Formula  Symmetry  System  Theory  Result
tetragonal CuNaTe2  I-4m2, No. 119  -  r2SCAN+rVV10  calculated density 5.36 g/cm^3; energy above the convex hull of competing phases 101 meV per atom; crystal binding energy relative to isolated atoms 2.94 eV/atom; DOS at EF 0.27 per eV per atom
tetragonal Mo2YSi2C  P4/mmm, No. 123  -  DFT-r2SCAN  fraction of incident solar radiation absorbed by a flat surface 44 %; plasmonic quality factor −ε1/ε2 at 633 nm 0.00; 633 nm reflectivity 56 %; light transmittance τv of a layer of thickness 10 nm under daylight illumination 23 %; reflectance contrast between polarisations at 633 nm 2 points
trigonal PbTlAs  P-3m1, No. 164  -  r2SCAN+rVV10  average volume per atom 29.4 Å3/atom
orthorhombic Ir3Mg2Si  Cmcm, No. 63  no spin  DFT-r2SCAN  average volume per atom 15.4 Å3/atom